First-principles data

At the HSE06 level, ZrTi5C6 (P-3m1, trigonal) shows a density of states within about 0.4 eV of the Fermi level of 0.107 states/eV per atom.
At the r2SCAN+D3(BJ) level, tantalum-site niobium in Ta2CSb2 (R-3m, rhombohedral) (1 out of 14) shows a density of states within about 0.4 eV of the Fermi level of 0.431 states/eV per atom.
At the r2SCAN level, a neutral molybdenum vacancy defect in Mo3Se3I (R-3, rhombohedral) (supercell of 28 atoms) (remark: doubtful: the average over energy may be far from the value at the Fermi level itself, and can even change the other way) shows a density of states within about 0.4 eV of the Fermi level of 0.409 states/eV per atom.
According to HSE06, a neutral aluminum vacancy defect (9-fold site) in CaAu3Al7 (R-3c, rhombohedral) (supercell of 44 atoms) has a density of states within about 0.4 eV of the Fermi level of 0.336 states/eV per atom.
At the PBEsol level, oxygen-site chlorine (next to 1 Cu) in Ba2CuO3 (Immm, orthorhombic) (1 out of 15) shows a density of states within about 0.4 eV of the Fermi level of 0.171 states/eV per atom.
At the HSE06 level, a neutral silicon vacancy defect (site 3 of 5) in Sn5Ge2Si5 (P3m1, trigonal) (supercell of 36 atoms) shows a density of states within about 0.4 eV of the Fermi level of 0.162 states/eV per atom.
At the r2SCAN+rVV10 level, Nb2CrMn (P4/mmm, tetragonal) shows a density of states within about 0.4 eV of the Fermi level of 0.683 states/eV per atom.
According to PBEsol, vanadium-site calcium in A15 V3Co (1 out of 24) has a density of states within about 0.4 eV of the Fermi level of 0.992 states/eV per atom.
According to HSE06, zinc-site cadmium in AgZnGa (I4mm, tetragonal) (1 out of 9) has a density of states within about 0.4 eV of the Fermi level of 0.215 states/eV per atom.
At the PBEsol level, Sc4CTeS (Imma, orthorhombic) shows a density of states within about 0.4 eV of the Fermi level of 0.615 states/eV per atom.
According to PBEsol, a neutral ruthenium vacancy defect in Mn2RuZnN (P4/mmm, tetragonal) (supercell of 40 atoms) has a density of states within about 0.4 eV of the Fermi level of 0.687 states/eV per atom, a net spin moment of the cell of 0.000 μB and a largest spin moment on one atom of 2.103 μB.
According to r2SCAN, Ba3RuN3 (P63/m, hexagonal) has a density of states within about 0.4 eV of the Fermi level of 0.726 states/eV per atom.